Q: What does TASK give for a C vacancy near the interface of SiO2 on 4H-SiC(11-20) (5.3 Å into the 4H-SiC from interface 2, at a site bonded to 4 Si) (remark: one site in one model; shallow levels aren't counted)?
A: The equilibrium defect charge at E_F − E_V = 0, referenced to the 4H-SiC valence band is 2 e and the defect charge state with the Fermi level at the conduction band edge of 4H-SiC is -2 e.